Calculated properties

Crystal, System, Theory, Remark, Result
amorphous Si₃N₄ with 4.3×10¹⁴ cm⁻² NH₂ and 4.3×10¹⁴ cm⁻² NH, "reaction N-H* + MoO2Cl2 → N-MoO2Cl* + HCl at a full inhibitor layer of acetylacetone (enol) (bound by Hacac + NH2* → C5H7O2* + NH3; 3.4 per nm²), less one molecule per cell,, surface cell area 1.16 nm², p = 10 Pa", transition-state theory on HSE06-D3(BJ)//r2SCAN+rVV10, not checked against measurements; its edge-sharing tetrahedra may be unusually reactive; one patch of a glass that a learned potential made; the slab has a lower form; with estimated vibrations, "Arrhenius activation energy referenced to the adsorbed state at 400 °C 1.07 eV; log10[k(400 °C)/s⁻¹] for the adsorbed precursor state reacting 5.2; log k_b (base 10, backward reaction, s⁻¹) at 400 °C 11.2; log10 of the reaction probability per surface collision at 400 °C -6.2"
amorphous SiO₂ with 4.1 OH per 100 Å² of surface, "reaction O-H* + HfCpCl3 → O-Hf(C5H5)Cl2* + HCl (HfCpCl3 = trichloro(cyclopentadienyl)hafnium) at a full inhibitor layer of bis(dimethylamino)dimethylsilane (bound by SiMe2(NMe2)2 + H* → SiC4H12N* + C2H7N; 2.1 per nm²), less one molecule per cell,, surface cell area 1.45 nm², p = 10 Pa", transition-state theory on optB88-vdW//r2SCAN+rVV10, not checked against measurements; one patch of a glass that a learned potential made; the reference layer relaxed to a lower form; the slab has a lower form; with estimated vibrations, "Arrhenius activation energy referenced to the adsorbed state at 250 °C 0.58 eV; log10[k(250 °C)/s⁻¹] for the adsorbed precursor state reacting 7.0; log k_b (base 10, backward reaction, s⁻¹) at 250 °C 8.3; Arrhenius activation energy for desorption of the gaseous product at 250 °C 0.29 eV; log10(k_des/s⁻¹) of the gaseous product at 250 °C 11.7; log10 of the reaction probability per surface collision at 250 °C -2.7"
pristine Ru(0001), "reaction Ru(tmm)(CO)3 → C7H5O3Ru* + H* (by C-H scission; Ru(tmm)(CO)3 = tricarbonyl(trimethylenemethane)ruthenium) at a full inhibitor layer of 2,2,6,6-tetramethyl-3,5-heptanedione (enol) (bound by Hthd → C11H19O2* + ½ H2; 1.9 per nm²), surface cell area 1.57 nm², p = 10 Pa", transition-state theory on rev-vdW-DF2//r2SCAN+rVV10, "not checked against measurements; an unconfirmed saddle; the inhibitors move aside, over an unknown barrier; the top may be a constrained point on the way into the layer; with estimated vibrations", "Arrhenius activation energy referenced to the adsorbed state at 250 °C 2.30 eV; log10[k(250 °C)/s⁻¹] for the adsorbed precursor state reacting -9.7; log k_b (base 10, backward reaction, s⁻¹) at 250 °C 6.9; log10 of the reaction probability per surface collision at 250 °C -24.2"